DFT results

PBEsol predicts that trigonal ordered HgS0.5Se0.5 (space group P3m1, no. 156) ((0001) in-plane biaxial strain of -3.6%, no out-of-plane cell relaxation) has a nearest-neighbor distance averaged over all atoms of 2.515 Å, a d_min(S–first shell) of 2.479 Å and a largest S–ligand distance in the first coordination shell of 2.512 Å. PBE predicts that a 2D form of NiBi2S2Te2 has a nearest-neighbor distance averaged over all atoms of 2.774 Å, a thickness excluding van der Waals radii of 9.952 Å, an a-axis length of 4.072 Å and an average distance from the Ni site to its 6 nearest neighbors of 2.661 Å. PBEsol predicts that tetragonal Zr2N2O (space group I4/mmm, no. 139) has a nearest-neighbor distance averaged over all atoms of 2.035 Å, an a-axis length of 3.992 Å, a c-axis length of 11.02 Å and an average distance from the Zr site to its 4 nearest neighbors of 2.101 Å. r2SCAN predicts that hexagonal Zn4InScO7 (space group P6_3/mmc, no. 194) ((0001) in-plane biaxial strain of +3%, no out-of-plane cell relaxation) has a nearest-neighbor distance averaged over all atoms of 2.018 Å, a d_min(Zn–first shell) of 1.979 Å and a largest Zn–ligand distance in the first coordination shell of 2.077 Å. PBEsol predicts that HfSi2N4 (space group P21/m) (on the lattice of GeSi2N4) has a nearest-neighbor distance averaged over all atoms of 1.747 Å and an average distance from the Hf site to its 4 nearest neighbors of 1.990 Å. r2SCAN gives trigonal ordered In0.75Ga0.25P (space group P3m1, no. 156) (+2% strain along [1-100], no Poisson relaxation) a nearest-neighbor distance averaged over all atoms of 2.499 Å, a d_min(P–first shell) of 2.379 Å and a largest P–ligand distance in the first coordination shell of 2.576 Å. PBE predicts that tetragonal ordered Li0.5K0.5Br (space group P4/mmm, no. 123) (with the lattice vectors of LiTlBr2) has a nearest-neighbor distance averaged over all atoms of 3.282 Å and a mean radius of the first coordination shell around the potassium site of 3.576 Å. PBEsol gives half-Heusler TiPtGe (space group F-43m) (+1.6% biaxial strain in the (001) plane, other dimensions held) a nearest-neighbor distance averaged over all atoms of 2.590 Å, a d_min(Pt–first shell) of 2.590 Å and a largest Pt–ligand distance in the first coordination shell of 2.590 Å. r2SCAN gives Cd2NF (space group P-3m1) (on the lattice of Ca2NF) a nearest-neighbor distance averaged over all atoms of 2.434 Å and an average distance from the Cd site to its 6 nearest neighbors of 2.516 Å. PBEsol predicts that cubic Cs2AuGaCl6 (space group Fm-3m, no. 225) (with the lattice vectors of Cs2AgGaCl6) has a nearest-neighbor distance averaged over all atoms of 2.676 Å and an average distance from the Au site to its 6 nearest neighbors of 2.653 Å. PBE+D3(BJ) predicts that monoclinic ZrPtSe4 (space group P2/m, no. 10) (with the lattice vectors of TiPtSe4) has a nearest-neighbor distance averaged over all atoms of 2.571 Å and an average distance from the Zr site to its 6 nearest neighbors of 2.657 Å. PBE gives monoclinic Ta3WC2N2 (space group Cm, no. 8) ((100) in-plane biaxial strain of +2.4%, no out-of-plane cell relaxation) a nearest-neighbor distance averaged over all atoms of 2.249 Å, a d_min(C–first shell) of 2.228 Å and a largest C–ligand distance in the first coordination shell of 2.299 Å.